## V2NiCu in P4/mmm
r²SCAN+rVV10 results
formation energy per atom: -0.04 eV/atom